H-covered Si0.5Ge0.5(100)-(2×1) in which both atoms of every dimer carry one H each, reaction Si-H* + MoOCl4 → Si-Cl* + MoHOCl3, A = 1.22 nm², P = 10 Pa
functional: transition-state theory on HSE06-D3(BJ)//r²SCAN+rVV10
remark: r2SCAN+rVV10 missed its lab check on sticking probabilities; a higher saddle may lie on the way; a lower path may exist; an electron probably moves on adsorption; its electronic state is in doubt; one random arrangement of the alloy
log10 of the rate constant of the reaction from the adsorbed state in s⁻¹ (250 °C): 6.4

bare (111) face of copper, triethylaluminium adsorbed on a full inhibitor layer of butanethiol (bound by BuSH → C4H9S* + ½ H2; 6.1 per nm²), less one molecule per cell,, cell footprint 1.48 nm²
functional: optB88-vdW//r²SCAN+rVV10
remark: not checked against measurements
molecular adsorption energy (negative if bound): -0.88 eV

bare Ru(0001), reaction C4H11O3Si* + H2O → Si(nBu)(OH)3 + OH* at a full inhibitor layer of butyltrihydroxysilane (bound by Si(nBu)(OH)3 → SiC4H11O3* + ½ H2; 5.1 per nm²), 1.57 nm² cell
functional: r²SCAN+rVV10
remark: this method missed its lab check on layers' densities and losses; a lower path may exist
transition-state energy (relative to the separated reactants): 0.54 eV

bare NiAl(110), reaction Ru(EtCp)2 → C14H17Ru* + H* (by C-H scission; Ru(EtCp)2 = bis(ethylcyclopentadienyl)ruthenium) at a full inhibitor layer of butanethiol (bound by BuSH → C4H9S* + ½ H2; 6.5 per nm²), less one molecule per cell,, 0.92 nm² cell, gas at 10 Pa
functional: transition-state theory on rev-vdW-DF2//r²SCAN+rVV10
remark: not checked against measurements; a higher saddle may lie on the way; a lower path may exist; assumes that the H is carried off; the reference layer relaxed to a lower form; with estimated vibrations
log10 of the net rate per site in s⁻¹, ignoring competing reactions (150 °C): -39.1
log10 of the net rate per site in s⁻¹, ignoring competing reactions (250 °C): -31.7
log10 of the net rate per site in s⁻¹, ignoring competing reactions (350 °C): -26.7

hydroxylated hexagonal La2O3(0001), with 10.0 OH per nm², reaction O-H* + Hf(NMe2)4 → O-Hf(NMe2)3* + HNMe2 (Hf(NMe2)4 = tetrakis(dimethylamido)hafnium), 1.20 nm² cell
functional: ωB97M-V//r²SCAN+rVV10
remark: not checked against measurements; other bonds change too; the slab has a lower form; the surface has many forms, and lower ones may exist
reaction energy (from the separated reactants to the adsorbed products): -2.36 eV
reaction energy (from the separated reactants to the separated products): -2.02 eV
desorption energy of the gaseous product: 0.34 eV

a-HfO2 with a surface OH coverage of 6.7 per nm², tris(methylcyclopentadienyl)yttrium adsorbed on a full inhibitor layer of butanethiol (bound by BuSH + OH* → C4H9S* + H2O; 3.3 per nm²), cell footprint 1.19 nm²
functional: transition-state theory on r²SCAN+rVV10
remark: not checked against measurements; crowded by its periodic images; one patch of a glass that a learned potential made; with estimated vibrations
Arrhenius activation energy of molecular desorption (250 °C): 0.81 eV
log10 of the prefactor of molecular desorption in s⁻¹ (250 °C): 18.2
log10 of the rate constant of molecular desorption in s⁻¹ (150 °C): 8.6
log10 of the rate constant of molecular desorption in s⁻¹ (250 °C): 10.4
log10 of the rate constant of molecular desorption in s⁻¹ (350 °C): 11.7

amorphous Al2O3 with a surface F density of 7.2 nm⁻², reaction Ru(PhEt)(Et-chd) → Ru(PhEt)* + Et-chd (Ru(PhEt)(Et-chd) = (1-ethyl-1,4-cyclohexadiene)(ethylbenzene)ruthenium), cell footprint 1.11 nm²
functional: r²SCAN+rVV10
remark: not checked against measurements; one patch of a glass that a learned potential made; the slab has a lower form
reaction energy (from the separated reactants to the adsorbed products): 0.56 eV
reaction energy (from the separated reactants to the separated products): 1.05 eV
desorption energy of the gaseous product: 0.49 eV

amorphous MoO3 with 4.1 OH per nm² (a model of molybdenum's native oxide), tetrakis(dimethylamido)hafnium adsorbed on a full inhibitor layer of 3-hexyne (bound by hexyne + H* → C6H11*; 2.7 per nm²), less one molecule per cell,, 1.46 nm² cell
functional: r²SCAN+rVV10
remark: one patch of a glass that a learned potential made
shortest distance from the molecule's H to the surface's O: 2.21 Å
height of the precursor's Hf above the undisturbed layer's top heavy atom: 0.9 Å
net Bader charge of the adsorbed molecule: 0.30 e

bare (111) face of iridium, reaction Hf(NMe2)4 → Hf(NMe2)3* + NMe2* (Hf(NMe2)4 = tetrakis(dimethylamido)hafnium), cell footprint 1.02 nm²
functional: RPBE//r²SCAN+rVV10
remark: not checked against measurements
reaction energy (from the separated reactants to the adsorbed products): 0.19 eV

bare TiN(100), reaction Mo(CO)6 → Mo(CO)5* + CO* at a full inhibitor layer of 2,2,6,6-tetramethyl-3,5-heptanedione (enol) (bound by Hthd → C11H19O2* + ½ H2; 1.7 per nm²), 1.78 nm² cell
functional: r²SCAN+rVV10
remark: an unconfirmed saddle
Bader charge of the reacting Mo atom at the transition state: 1.44 e
Bader charge of the reacting C atom at the transition state: 0.67 e

silicon (100)-(2×1) surface in which every dimer carries one NH2 group and one hydrogen atom (NH2 always on the same side of the row), reaction Si-H* + MoOCl4 → Si-Cl* + MoHOCl3, A = 1.18 nm², P = 10 Pa
functional: transition-state theory on optB88-vdW//r²SCAN+rVV10
remark: r2SCAN+rVV10 missed its lab check on sticking probabilities; an electron probably moves on adsorption; with estimated vibrations
log10 of the rate constant of the reaction from the adsorbed state in s⁻¹ (250 °C): 5.2

amorphous WO3 with 4.1 OH per nm² (a model of tungsten's native oxide), carrying the product of O-H* + Ru(dmbd)(CO)3 → O-Ru(CO)3(dmbd·H)*, H2 adsorbed, cell footprint 1.46 nm²
functional: transition-state theory on rev-vdW-DF2//r²SCAN+rVV10
remark: not checked against measurements; one patch of a glass that a learned potential made
Arrhenius activation energy of molecular desorption (250 °C): 0.03 eV
log10 of the rate constant of molecular desorption in s⁻¹ (150 °C): 12.8
log10 of the rate constant of molecular desorption in s⁻¹ (250 °C): 12.9
log10 of the rate constant of molecular desorption in s⁻¹ (350 °C): 12.9
log10 of the rate constant of molecular desorption in s⁻¹ (450 °C): 12.9

alpha-cristobalite SiO2(101) with 4.9 surface hydroxyls per nm² present as single silanols, reaction Ru(tmm)(CO)3 → Ru(tmm)(CO)2* + CO (Ru(tmm)(CO)3 = tricarbonyl(trimethylenemethane)ruthenium), cell footprint 1.63 nm²
functional: ωB97M-V//r²SCAN+rVV10
remark: r2SCAN+rVV10 missed its lab check on barriers; a lower path may exist
activation barrier (from the adsorbed state): 1.62 eV
transition-state energy (relative to the separated reactants): 1.02 eV

amorphous Si3N4 with 4.3 NH2 and 4.3 NH per nm², tetrakis(dimethylamido)hafnium adsorbed on a full inhibitor layer of benzoic acid (bound by PhCOOH + NH2* → C7H5O2* + NH3; 4.3 per nm²), 1.16 nm² cell
functional: transition-state theory on rev-vdW-DF2//r²SCAN+rVV10
remark: not checked against measurements; one patch of a glass that a learned potential made; the slab has a lower form; with estimated vibrations
log10 of the rate constant of molecular desorption in s⁻¹ (150 °C): 12.5

amorphous InGaZnO4 with 6.9 OH per nm², reaction O-H* + Ru(PhEt)(Et-chd) → O-Ru(Et-chd)(PhEt·H)* (Ru(PhEt)(Et-chd) = (1-ethyl-1,4-cyclohexadiene)(ethylbenzene)ruthenium), 1.16 nm² cell, gas at 10 Pa
functional: transition-state theory on HSE06-D3(BJ)//r²SCAN+rVV10
remark: r2SCAN+rVV10 missed its lab check on sticking probabilities; a higher saddle may lie on the way; a lower path may exist; an unconfirmed saddle; crowded by its periodic images; from a constrained structure, not a true saddle; one patch of a glass that a learned potential made; the product can fall back, so it assumes a further step that takes 1 s; the slab has a lower form; with estimated vibrations
log10 of the net rate per site in s⁻¹, ignoring competing reactions (150 °C): -12.8
log10 of the net rate per site in s⁻¹, ignoring competing reactions (250 °C): -13.1
log10 of the net rate per site in s⁻¹, ignoring competing reactions (350 °C): -13.6
log10 of the net rate per site in s⁻¹, ignoring competing reactions (450 °C): -14.0

distorted bare cubic TaN(100) surface, tetrakis(dimethylamido)hafnium adsorbed on a full inhibitor layer of aniline (bound by aniline → C6H6N* + ½ H2; 3.9 per nm²), cell footprint 1.54 nm²
functional: transition-state theory on optB88-vdW//r²SCAN+rVV10
remark: not checked against measurements; its electronic state is in doubt; the ideal slab's distortion is peculiar to this cell; with estimated vibrations
Arrhenius activation energy of molecular desorption (250 °C): 0.86 eV
log10 of the rate constant of molecular desorption in s⁻¹ (150 °C): 8.9
log10 of the rate constant of molecular desorption in s⁻¹ (250 °C): 10.8
log10 of the rate constant of molecular desorption in s⁻¹ (350 °C): 12.2

bare W(110), reaction [C4H9S]* + MoOF4 → F* + [C4H9S]MoOF3* at a full inhibitor layer of butanethiol (bound by BuSH → C4H9S* + ½ H2; 6.1 per nm²), 1.48 nm² cell
functional: optB88-vdW//r²SCAN+rVV10
remark: not checked against measurements
reaction energy (from the separated reactants to the adsorbed products): -0.97 eV

disordered RuO2 adlayer on Ru(0001) with surface OH coverage of 3.8 per nm² (model of native RuOx on Ru), reaction O-H* + Ru(tmm)(CO)3 → O-Ru(CO)3(tmm·H)* (Ru(tmm)(CO)3 = tricarbonyl(trimethylenemethane)ruthenium) at a full inhibitor layer of pyridine (bound by pyridine → pyridine*; 1.9 per nm²), less one molecule per cell,, cell footprint 1.57 nm²
functional: optB88-vdW//r²SCAN+rVV10
remark: not checked against measurements; from a constrained structure, not a true saddle; its electronic state is in doubt; one patch of a glass that a learned potential made; the true top may be higher
transition-state energy (relative to the separated reactants): -0.27 eV
shift of the transition-state energy by the inhibitor (inhibited less uninhibited surface, each at its best site): -0.09 eV

a-Ta2O5 with a surface OH coverage of 4.7 per nm², reaction C2H5O* + H2O → EtOH + OH* at a full inhibitor layer of ethanol (bound by EtOH + OH* → C2H5O* + H2O; 4.7 per nm²), A = 1.27 nm², P = 10 Pa
functional: transition-state theory on rev-vdW-DF2//r²SCAN+rVV10
remark: r2SCAN+rVV10 missed its lab check on layers' densities and losses; one patch of a glass that a learned potential made; the loss may only thin the layer; the slab has a lower form
log10 of the net rate per site in s⁻¹, ignoring competing reactions (150 °C): 0.5
log10 of the net rate per site in s⁻¹, ignoring competing reactions (250 °C): 0.5
log10 of the net rate per site in s⁻¹, ignoring competing reactions (350 °C): 0.6
log10 of the net rate per site in s⁻¹, ignoring competing reactions (450 °C): 0.6

Mo(110) with a (2×1) array of threefold-coordinated O adatoms at a coverage of 0.5 ML, reaction HfCp(NMe2)3 → C11H22HfN3* + H* (by C-H scission, on the surface's metal atoms; HfCp(NMe2)3 = (cyclopentadienyl)tris(dimethylamido)hafnium), cell footprint 1.12 nm²
functional: rev-vdW-DF2//r²SCAN+rVV10
remark: r2SCAN+rVV10 missed its lab check on barriers; a lower path may exist; crowded by its periodic images; other bonds change too
activation barrier (from the adsorbed state): 0.67 eV

native cobalt oxide, modelled as wurtzite CoO(0001) with 5.7 bridging OH/nm², reaction O-H* + RuCpEt(CO)2 → O-Ru(C5H5)(CO)2* + C2H6 (RuCpEt(CO)2 = dicarbonyl(cyclopentadienyl)(ethyl)ruthenium), A = 1.40 nm², P = 10 Pa
functional: transition-state theory on optB88-vdW//r²SCAN+rVV10
remark: r2SCAN+rVV10 missed its lab check on sticking probabilities; this method nearly closes the oxide's gap; with estimated vibrations
log10 of the net rate per site in s⁻¹, ignoring competing reactions (150 °C): -11.3
log10 of the net rate per site in s⁻¹, ignoring competing reactions (250 °C): -9.5
log10 of the net rate per site in s⁻¹, ignoring competing reactions (350 °C): -8.3
log10 of the net rate per site in s⁻¹, ignoring competing reactions (450 °C): -7.3